HSE06 run on silver nickel oxide, (001)-cut slab, with a thickness of about 7 Å, orientation given in the ordered crystal's own axes (remark: doubtful) finished: theoretical band gap = 1.3 eV
HSE06 run on Sn₂In₂AuSb (R3̄m), (112̄0) surface plane, 8.1-Å-thick slab finished: theoretical band gap = 0.0 eV
GW (G0W0@HSE06) run on ZnCd₂MgTe₄ (Cm) finished: theoretical band gap = 2.4 eV
r2SCAN run on SnAu₂Mg₄ (R3̄m), (0001) surface plane, 7.7-Å-thick slab finished: theoretical band gap = 0.0 eV
HSE06+D3 run on WMoS3Se (Pmc21), sheet, 2 layers finished: theoretical band gap = 1.8 eV
r2SCAN run on AlGa₃P₂Sb₂ (Cm) finished: theoretical band gap = 0.0 eV
HSE06 run on Cu₆NiCo (P3m1), (112̄0) surface plane, 3.7-Å-thick slab finished: theoretical band gap = 0.0 eV
HSE06 run on ZrCu₂S₃ (C2/m), (110) surface plane, 10.9-Å-thick slab finished: theoretical band gap = 1.7 eV
optB88-vdW run on VInMgCl₆ (P312), (112̄0) surface plane, 12.6-Å-thick slab finished: theoretical band gap = 0.0 eV
r2SCAN run on Al₄Ni₃Ru₂Ti (P4mm), (110) surface plane, 6.3-Å-thick slab finished: theoretical band gap = 0.0 eV
HISS run on CrInCs₂I₃Cl₃ (Fmm2) finished: theoretical band gap = 1.6 eV
HSE06 run on Co₂V₂SiGe (P4̄m2) finished: theoretical band gap = 1.6 eV